{"compound": "NiAsSe (110)", "space_group": "No. 31", "system": "sites: 1", "method": "RPA, on RPBE's structures", "ΔE_ads of OH at the RPA level [eV]": 0.22}